With HSE06 hybrid DFT, we obtain for F on the B site in monoclinic WB [C2/c] (1/14 substitution) a D(E) averaged from about 0.4 eV below to about 0.4 eV above EF of 0.307 states/eV per atom.
Calculations on P on the Sb site (next to 3 Ni, 1 Rh and 6 Ti) in rhombohedral NiRhTi2Sb2 [R3m] (1/8 substitution) with HISS (remark: doubtful: the cells may be in different spin or electronic states, so their differences needn't come from the stated change) yield a D(E) averaged from about 0.4 eV below to about 0.4 eV above EF of 0.026 states/eV per atom.
Calculations on a neutral Sc interstitial in hexagonal Sc3O [P63/mcm] (calculated in a cell of 24 atoms) with mBEEF yield a D(E) averaged from about 0.4 eV below to about 0.4 eV above EF of 0.851 states/eV per atom.
Calculations on B on the C site in hexagonal Cr2W2CN3 [P-6m2] (1/4 substitution) with DFT (PBEsol) yield a D(E) averaged from about 0.4 eV below to about 0.4 eV above EF of 0.521 states/eV per atom.
With TM, we obtain for Pd substituting for Ni in LaIr3Ni2 [P6/mmm] (1 in 12) a D(E) averaged from about 0.4 eV below to about 0.4 eV above EF of 0.920 states/eV per atom.
With GAM, we obtain for Cd substituting for Ga in Sc2Ni4GaGe3 [P-4m2] (1 in 4) a D(E) averaged from about 0.4 eV below to about 0.4 eV above EF of 0.656 states/eV per atom.
With HSE06 hybrid DFT, we obtain for neutral interstitial H in monoclinic Ga3Cu2Zr2 [P21/m] (calculated in a cell of 28 atoms) (remark: doubtful: the average over energy may be far from the value at the Fermi level itself, and can even change the other way) a D(E) averaged from about 0.4 eV below to about 0.4 eV above EF of 0.213 states/eV per atom.
With HSE06 hybrid DFT, we obtain for Ti4InBiN2 [P-6m2] a D(E) averaged from about 0.4 eV below to about 0.4 eV above EF of 0.469 states/eV per atom.
Calculations on Ni on the Fe site in tetragonal AlFeGe [P42/mmc] (1/8 substitution) with r²SCAN+rVV10 yield a D(E) averaged from about 0.4 eV below to about 0.4 eV above EF of 0.557 states/eV per atom.
With DFT (PBEsol), we obtain for Na on the Si site (6-fold site) in hexagonal Pt2Si3 [P63/mmc] (1/18 substitution) a D(E) averaged from about 0.4 eV below to about 0.4 eV above EF of 0.302 states/eV per atom.
Calculations on a neutral vacant vanadium site (site 4 of 5) in monoclinic FeV11 [C2/m] (calculated in a cell of 24 atoms) with r²SCAN+rVV10 yield a D(E) averaged from about 0.4 eV below to about 0.4 eV above EF of 1.326 states/eV per atom.
Calculations on hexagonal In2Pd3La [P63/mmc] with DFT (PBEsol) yield a D(E) averaged from about 0.4 eV below to about 0.4 eV above EF of 0.545 states/eV per atom.
Calculations on neutral Cu on the As site (next to 3 Cu) in hexagonal CuNiSr2As2 [P-6m2] (calculated in a cell of 24 atoms) with BEEF-vdW (remark: doubtful) yield a D(E) averaged from about 0.4 eV below to about 0.4 eV above EF of 0.403 states/eV per atom.
Calculations on a neutral vacant Cr site in cubic Al7Cr [Fm-3m] (calculated in a cell of 32 atoms) with DFT (PBEsol) yield a D(E) averaged from about 0.4 eV below to about 0.4 eV above EF of 0.474 states/eV per atom, a spin polarization around the Fermi energy of -2.04 %, a total spin moment per cell of 7.649 Bohr magnetons and a largest local magnetic moment (spin contribution) of 2.522 Bohr magnetons.
Calculations on a neutral vacant F site (6-fold site) in tetragonal CuCsF3 [I4/mcm] (calculated in a cell of 30 atoms) with mTASK yield a D(E) averaged from about 0.4 eV below to about 0.4 eV above EF of 0.240 states/eV per atom.
With HSE06 hybrid DFT, we obtain for CaV3Sb4 [Fmmm] a D(E) averaged from about 0.4 eV below to about 0.4 eV above EF of 0.561 states/eV per atom.